Crystal & Symmetry & Functional & Atomic volume [Å^3/atom] \\
\hline
Mn3Fe4 & R-3m & DFT-PBEsol & 11 \\